Simulation summary

NH3OF4 (P1, triclinic); hybrid DFT (HSE06); calculated minimum direct energy gap: 5.46 eV
BaGaO(BO3) (P3); hybrid DFT (HSE06); calculated minimum direct energy gap: 5.59 eV
BiMgO(BO3) (Pnma); hybrid DFT (HSE06); calculated minimum direct energy gap: 4.80 eV; calculated band gap with SOC: 4.10 eV; ρ: 6.41 g cm⁻³; ΔE vs. competing phases: 46 meV/atom
CsSc(SO4)2 (P-3m1); hybrid DFT (HSE06); calculated minimum direct energy gap: 6.25 eV
Rb2Pb2O3 (R-3m, rhombohedral); hybrid DFT (HSE06); calculated minimum direct energy gap: 2.30 eV; ρ: 6.01 g cm⁻³; ΔE vs. competing phases: 22 meV/atom
CsRbSnClF3 (Pnma, orthorhombic); hybrid DFT (HSE06); calculated minimum direct energy gap: 3.08 eV
Ge6HBr5 (P3m1); vdW-DF-cx; calculated minimum direct energy gap: 0.50 eV
LuI3 (R-3, rhombohedral); HSE06+D3; calculated minimum direct energy gap: 4.03 eV; ρ: 6.00 g cm⁻³; ΔE vs. competing phases: -305 meV/atom; vs measured: band gap = 4.2 eV, density = 5.6 g/cm³ (BiI3 type, single crystal)
GaBH4 (R3m, rhombohedral); hybrid DFT (HSE06); calculated minimum direct energy gap: 3.74 eV
Ag4P2S7 (C2/c); hybrid DFT (HSE06); calculated minimum direct energy gap: 3.01 eV; ρ: 4.14 g cm⁻³; ΔE vs. competing phases: 5 meV/atom; vs measured: density = 4.36 g/cm³ (monoclinic, X-ray density, X-ray diffraction)
PbBeSiO4 (Cc); hybrid DFT (HSE06); calculated minimum direct energy gap: 5.34 eV
SrTiGeO5 (P21/c, monoclinic); hybrid DFT (HSE06); calculated minimum direct energy gap: 4.72 eV
Cu2Ga2Te3S (C2, monoclinic); hybrid DFT (HSE06); calculated minimum direct energy gap: 1.48 eV
RbTlF2 (Pmmn); DFT (r2SCAN); calculated minimum direct energy gap: 4.30 eV
BiAsO3 (P41, tetragonal); DFT (PBEsol); calculated minimum direct energy gap: 2.47 eV
Pr4O5Se (Pm, monoclinic); hybrid DFT (HSE06) (remark: 4f levels left out); calculated minimum direct energy gap: 4.38 eV